Calculated properties

crystal & space group & system & method & mean nearest-neighbour (NN) spacing [Å] & slab thickness between the outermost nuclei [Å] & shortest interatomic distance d$_{min}$ [Å] \\
\hline
tetragonal Co$_{2}$ErSi$_{2}$(100) surface & I4/mmm & d$_{slab}$ = 7.6 Å & DFT-PBEsol & 2.361 & 5.916 & 2.198 \\
PtCu3 & P63/mmc & (0001) surface, 10.6 Å film & DFT (r2SCAN) & 2.571 & 8.460 & 2.558 \\